Computed values

With r2SCAN with HSE06's shift, we obtain for a-GeSbTe (atomic ratio Ge:Sb:Te = 15:30:55) (remark: a learned potential made the glass) a real part of the refractive index at 1550 nm of 5.066.
Calculations on a-Al–Si–O–N (23.5 at.% Al, 15 at.% Si, 54.1 at.% O and 7.4 at.% N) with r2SCAN meta-GGA (remark: a learned potential made the glass) yield an ε_s of 7.38.
With r2SCAN meta-GGA, we obtain for a-Zr–Hf–Al–Si–O–N (23.8 at.% Zr, 5.9 at.% Hf, 4.5 at.% Al, 3 at.% Si, 44.6 at.% O and 18.2 at.% N) (remark: a learned potential made the glass) an ε_s of 23.4.
Calculations on amorphous Al69Zr21Ti10 oxide with r2SCAN+rVV10 (remark: a learned potential made the glass) yield a mass density (ρ) of 3.873 g/cm3, a Young's modulus of elasticity of 152 GPa, a mean cationic coordination number ⟨CN⟩ of 5.15, a mean bond distance of 1.913 angstrom and an energy of formation ΔE_f of -3.33 eV atom⁻¹.
With r2SCAN with HSE06's shift, we obtain for a-Si–Ca–Zr–O (21.4 at.% Si, 7.1 at.% Ca, 7.1 at.% Zr and 64.3 at.% O) (remark: a learned potential made the glass) a theoretical optical band gap E_g from the Tauc plot of 5.98 eV and a real part of the refractive index at 633 nm of 1.684.
Calculations on a-Si–La–B–O (23 at.% Si, 7.4 at.% La, 5 at.% B and 64.6 at.% O) with r2SCAN with HSE06's shift (remark: a learned potential made the glass) yield a real part of the refractive index at 633 nm of 1.629.
With r2SCAN+rVV10, we obtain for a-Hf–W–La–O (15.8 at.% Hf, 8.6 at.% W, 7.3 at.% La and 68.3 at.% O) (remark: a learned potential made the glass) a mass density (ρ) of 7.736 g/cm3, a Young's modulus of elasticity of 95.2 GPa, a mean cationic coordination number ⟨CN⟩ of 6.37, a mean bond distance of 2.166 angstrom and an energy of formation ΔE_f of -3.28 eV atom⁻¹.
Calculations on a-Al–B–P–Si–O (15.5 at.% Al, 8.3 at.% B, 7.9 at.% P, 4.3 at.% Si and 64 at.% O) with r2SCAN+rVV10 (remark: a learned potential made the glass) yield a mass density (ρ) of 2.417 g/cm3, a Young's modulus of elasticity of 66.1 GPa, a mean cationic coordination number ⟨CN⟩ of 3.90, a mean bond distance of 1.625 angstrom and an energy of formation ΔE_f of -2.82 eV atom⁻¹.
Calculations on a-Si–Na–Ti–O (24.5 at.% Si, 12.2 at.% Na, 2.8 at.% Ti and 60.6 at.% O) with r2SCAN meta-GGA (remark: a learned potential made the glass) yield an ε_s of 5.90.
With r2SCAN meta-GGA, we obtain for a-In–Sn–Hf–Zn–O (15.7 at.% In, 9 at.% Sn, 8.2 at.% Hf, 4.5 at.% Zn and 62.5 at.% O) (remark: a learned potential made the glass) an ε_s of 16.2.
Calculations on a-CoFeBP (atomic ratio Co:Fe:B:P = 41:15:24:20) with r2SCAN meta-GGA (remark: a learned potential made the glass) yield a mass density (ρ) of 6.943 g/cm3 and an energy of formation ΔE_f of -0.115 eV atom⁻¹.
With r2SCAN with HSE06's shift, we obtain for amorphous Si39Ge35B26 oxide (remark: a learned potential made the glass) a theoretical optical band gap E_g from the Tauc plot of 5.70 eV and a real part of the refractive index at 633 nm of 1.527.
Calculations on a-Si–B–O–N (25 at.% Si, 12.3 at.% B, 51.4 at.% O and 11.3 at.% N) with r2SCAN with HSE06's shift (remark: a learned potential made the glass) yield a theoretical optical band gap E_g from the Tauc plot of 5.85 eV and a real part of the refractive index at 633 nm of 1.552.
Calculations on a-Si:H (78 at.% Si and 22 at.% H, 2.096 g/cc) with r2SCAN meta-GGA (remark: a learned potential made the glass) yield an ε_s of 13.5.
Calculations on a-Bi–Si–Te–O (7.3 at.% Bi, 3.5 at.% Si, 23.8 at.% Te and 65.5 at.% O) with r2SCAN with HSE06's shift (remark: a learned potential made the glass) yield a theoretical optical band gap E_g from the Tauc plot of 3.67 eV and a real part of the refractive index at 633 nm of 2.145.
With r2SCAN with HSE06's shift, we obtain for a-AsSe (atomic ratio As:Se = 44:56) (remark: a learned potential made the glass; this method failed a lab check: Tauc gap, between like materials) a theoretical optical band gap E_g from the Tauc plot of 1.55 eV.
With r2SCAN with HSE06's shift, we obtain for a-Hf–Al–La–O (18.5 at.% Hf, 13.8 at.% Al, 4 at.% La and 63.7 at.% O) (remark: a learned potential made the glass) a theoretical optical band gap E_g from the Tauc plot of 5.67 eV and a real part of the refractive index at 633 nm of 1.942.
With r2SCAN with HSE06's shift, we obtain for a-Nb–W–La–Si–O (10.7 at.% Nb, 10.4 at.% W, 5.8 at.% La, 2 at.% Si and 71 at.% O) (remark: a learned potential made the glass) a theoretical optical band gap E_g from the Tauc plot of 4.19 eV.
With r2SCAN with HSE06's shift, we obtain for a-Ti–Al–Si–Nb–O (13 at.% Ti, 10.3 at.% Al, 5.8 at.% Si, 5.1 at.% Nb and 65.8 at.% O) (remark: a learned potential made the glass) a theoretical optical band gap E_g from the Tauc plot of 4.30 eV and a real part of the refractive index at 633 nm of 2.009.
Calculations on a-Ga–Zn–In–O (19.4 at.% Ga, 15.5 at.% Zn, 8.2 at.% In and 56.9 at.% O) with r2SCAN+rVV10 (remark: a learned potential made the glass) yield a mass density (ρ) of 5.772 g/cm3, a Young's modulus of elasticity of 106 GPa, a mean cationic coordination number ⟨CN⟩ of 4.65, a mean bond distance of 1.985 angstrom and an energy of formation ΔE_f of -1.81 eV atom⁻¹.
Calculations on a-Si–Ta–Ti–O (20 at.% Si, 9.5 at.% Ta, 2.2 at.% Ti and 68.3 at.% O) with HSE06 hybrid DFT (remark: a learned potential made the glass) yield a theoretical band gap including tail states of 5.39 eV.
With r2SCAN meta-GGA, we obtain for amorphous Ti62Zr24Al7Si7 oxide (remark: a learned potential made the glass) an ε_s of 23.9.
Calculations on a-Sn–Zn–Ga–O (14.7 at.% Sn, 13.5 at.% Zn, 11.5 at.% Ga and 60.2 at.% O) with r2SCAN with HSE06's shift (remark: a learned potential made the glass) yield a real part of the refractive index at 633 nm of 2.024.
Calculations on a-Si–Ca–O (31.3 at.% Si, 3.1 at.% Ca and 65.6 at.% O) with r2SCAN+rVV10 (remark: a learned potential made the glass) yield a mass density (ρ) of 2.338 g/cm3, a Young's modulus of elasticity of 70.3 GPa, a mean cationic coordination number ⟨CN⟩ of 4.15, a mean bond distance of 1.716 angstrom and an energy of formation ΔE_f of -3.01 eV atom⁻¹.